First-principles data

PBEsol on r2SCAN geometries predicts that palladium impurity atoms dissolved in rhodium aluminide (space group Pm-3m) (chemical-potential range limited by precipitation of the pure elements or by vacancies forming spontaneously, without other compounds as competing phases) (remark: the same calculation in r2SCAN missed its lab check; this route is in doubt) has an equilibrium Ea for Rh-vacancy-assisted diffusion from the ground-state site, Rh-rich of 6.28 eV and an Al-rich equilibrium activation enthalpy of diffusion via V_Rh, with its most stable site as the zero of energy of 3.36 eV.